{"formula": "bare W(110)", "case": "surface W atom (bonded to 10 W, and to F of the adsorbate; level with the adsorbate-free surface's top heavy atom; one of 4 alike) beside the adsorbed product of the step WF6 → WF5* + F*, coverage 0.88 per nm²", "xc": "PBEsol ΔSCF on r2SCAN+rVV10 geometries", "remark": "its lab check passed, but had no case like this; the product may have lower forms", "W 4f7/2 XPS peak position on a Fermi-referenced binding-energy scale calibrated with one measured line [eV]": 31.43, "W 4f7/2 BE shift from the substrate signal [eV]": 0.04}